Simulation summary

We ran HSE06 hybrid DFT on Pb3Sn2S3Te2 [Cm, #8] and found that its computed band gap Eg is 0.44 eV.
When Hf3Co2Cu2Au [Ama2] is calculated with HSE06 hybrid DFT (remark: doubtful: it includes the strain energy of another functional's geometry), the ΔH_mix relative to Hf3Co2Au3 (P-62m) and Hf3Co2Cu3 (P-62m) is -16.20 meV atom⁻¹.
When a neutral Ge vacancy (next to 4 Ni, 4 Pd and 1 Si) in PdNi2Ge2Si [P4mm] (24-atom cell) is calculated with r2SCAN meta-GGA, the electronic DOS in a window of about ±0.4 eV centered on the Fermi energy is 0.478 states/eV per atom.
When Ag2HgGeTe3S [P1, #1] is calculated with PBEsol+D3(BJ) (remark: doubtful: the gap is so narrow that the bands may be crossed or inverted), the computed band gap Eg is 0.05 eV.
When the MgAgSn(110) surface [I4/mmm, #139] (film thickness 6.8 Å) is calculated with HSE06 hybrid DFT, the computed band gap Eg is 0.00 eV.
When the (010) surface of Sr4Ca3Zn2 [C2/m] (8.5 Å film) is calculated with DFT (PBEsol), the E_vac − EF is 2.73 eV.
When the barium sulfate(100) surface [Pnma, #62] (film thickness 13.3 Å) is calculated with HSE06 hybrid DFT, the computed smallest direct gap is 5.748 eV.
When a neutral Mg interstitial in SrMgZn [P31m] (27-atom cell) is calculated with r2SCAN meta-GGA, the largest atomic shift in the host crystal is 0.860 angstrom.
We ran r2SCAN meta-GGA on a V_Bi× center in K4CdBi2 [R-3m, #166] (supercell size: 28 atoms) and found that its average outward displacement of the defect's nearest neighbors is -1.827 angstrom and its largest atomic shift in the host crystal is 1.827 angstrom.
When a Zn_Ag center in BaAgTeF [P4/nmm, #129] (substituted fraction x = 1/8) is calculated with HSE06 hybrid DFT (remark: doubtful: it includes the strain energy of another functional's geometry), the energy of substitution is 1.40 eV.
We ran HSE06 hybrid DFT on the ordered In0.6Al0.4As0.2Sb0.8(100) surface [I-4m2, #119] (film thickness 8.9 Å) and found that its average distance from each atom to its closest neighbor is 2.680 angstrom, its film thickness (nucleus to nucleus) is 7.835 angstrom and its shortest interatomic distance d_min is 2.439 angstrom.
We ran DFT (PBEsol) on AlSiO3 [P-31m, #162] and found that its directionally averaged hole effective mass (harmonic mean) is 0.815 m0, its isotropic shear modulus μ (Hill approximation) is 89.02 GPa, its isotropic Young's modulus in the Voigt–Reuss–Hill (VRH) scheme is 224.5 GPa, its elastic constant C11 is 358.0 GPa and its elastic constant C12 is 95.83 GPa.
When a V_Sn× center in LaAg4Sn [F-43m, #216] (supercell size: 24 atoms) is calculated with OFR2, the electronic DOS in a window of about ±0.4 eV centered on the Fermi energy is 0.248 states/eV per atom.
When SrAgTeF [P4/nmm] is calculated with r²SCAN+SOC, the computed band gap Eg is 1.66 eV.
We ran r2SCAN meta-GGA on IrCo2AgAl4 [R-3m, #166] and found that its lattice parameter along the a axis is 4.182 angstrom, its c is 20.64 angstrom, its density is 8.379 g/cm^3, its average distance from each atom to its closest neighbor is 2.507 angstrom and its shortest interatomic distance d_min is 2.480 angstrom.
We ran HSE06 hybrid DFT on Ag substituting for Al (next to 10 Al and 2 Mo) in MoAl5 [C2/c] (1 in 30) (remark: doubtful: it includes the strain energy of another functional's geometry) and found that its energy of substitution is 0.34 eV.
When a neutral Se-on-S antisite in Sr3SSe2 [Immm] (30-atom cell) is calculated with B3LYP, the computed largest eigenvalue gap in the neighborhood of the Fermi level is 3.615 eV and the computed E_LUMO − E_HOMO is 3.615 eV.
When Au5Ag [Amm2] is calculated with HSE12 (remark: doubtful), the electronic DOS in a window of about ±0.4 eV centered on the Fermi energy is 0.245 states/eV per atom.
When the Hf5Ru4Co(101) surface [P4/mmm, #123] (film thickness 12.5 Å) is calculated with DFT-LDA (remark: doubtful: it includes the strain energy of another functional's geometry), the surface energy is 2.94 J m⁻².
When FeIr2Pd [R-3m, #166] is calculated with HSE06 hybrid DFT, the computed band gap Eg is 0.00 eV.
When TiTaGe [P31m, #157] is calculated with optB88-vdW, the electronic DOS in a window of about ±0.4 eV centered on the Fermi energy is 0.800 states/eV per atom.
When Pd5AuIn6 [P2/m, #10] is calculated with DFT (PBEsol) (remark: without LO-TO splitting), the highest phonon wavenumber at q = 0 (without LO–TO splitting) is 163 cm^-1.
When ordered Ba2InTe0.5Se3.5 [P1, #1] is calculated with DFT (PBEsol), the E_f is -1.33 eV per atom.
We ran optPBE-vdW on ordered WTe1.25S0.75 [Cm, #8] and found that its E_f is -0.34 eV per atom.